Simulation summary

monoclinic ZnGaInO4 (space group P2/m), Sb-on-Ga substitution, ordered cations, spin moment of 1 μB in the +1 charge state and 0 μB in the 0 charge state by r2SCAN + one-dimensional multiphonon theory with HSE06 coupling (remark: one charge is never the lowest (negative U); near or past the s-wave limit, so it only shows fast capture; such values missed their lab check badly, and real capture can be far faster) => direct multiphonon capture cross-section at 300 K (electron capture at charge +1) 3.4e-14 cm²
α-quartz SiO2(0001) with 9.7 geminal silanols per nm², surface O atom (bonded to H, and to N of the adsorbate; accepting an H bond from O, donating an H bond to O; 0.5 Å above the adsorbate-free surface's top heavy atom) beside reacted NH (turned into H2NO (with OH from the slab, on Si)), coverage 0.70 per nm² by r2SCAN ΔSCF on r2SCAN+rVV10 geometries (remark: its lab check passed, but had no case like this; other products may be lower) => core-level O 1s binding energy (from the vacuum level of the adsorbate-free surface, calibrated to one measured line) 539.24 eV, core-level O 1s binding-energy shift (relative to the substrate's own line) 1.24 eV, initial-state part of the O 1s shift (relative to the substrate's own line) 0.92 eV, final-state (screening) part of the O 1s shift (relative to the substrate's own line) 0.32 eV